Calculated properties

- Al1 Cs1 S2 (No. 15): DFT (r2SCAN) shear modulus 8 GPa, Young's modulus 22 GPa
- Ga1 Ni5 Rh2 (No. 123): DFT (r2SCAN) shear modulus 87 GPa, Young's modulus 230 GPa
- Sr1 Te6 Th1 Y2 (No. 12): r²SCAN+rVV10 shear modulus 15 GPa, Young's modulus 38 GPa
- Cs1 Hf2 Lu1 O6 (No. 148): DFT (r2SCAN) shear modulus 29 GPa, Young's modulus 73 GPa